Calculations on SnNi₄Nd in Cmmm, No. 65 with MS-PBEl yield a net spin moment of 0.50 Bohr magnetons per atom.

Calculations on MgVO3 in Cmcm (-3% biaxial strain in the (010) plane, other dimensions held) with DSH yield a net spin moment of 0.20 Bohr magnetons per atom.

With MS1, we obtain for Co₃Re in P6₃/mmc, No. 194 (in the unit cell of ReIr₃) a net spin moment of 1.36 Bohr magnetons per atom.

Calculations on MnScCsI₆ in P312, No. 149 with MGGAC yield a net spin moment of 0.56 Bohr magnetons per atom.

With MGGAC, we obtain for Ni₄AlPt₃ in Pmm2, No. 25 a net spin moment of 0.44 Bohr magnetons per atom.

Calculations on Cu₂EuBaSe₂F₂ in P4mm, No. 99 (-1% (001) biaxial strain) with HSE yield a net spin moment of 0.88 Bohr magnetons per atom.

Calculations on Ag₄CuCo₃ in P3m1, No. 156 with MS-B86bl yield a net spin moment of 0.71 Bohr magnetons per atom.

Calculations on Ni₅Co₇ in Pmm2, No. 25 with HSE (remark: doubtful: the cell isn't fully relaxed) yield a net spin moment of 1.59 Bohr magnetons per atom.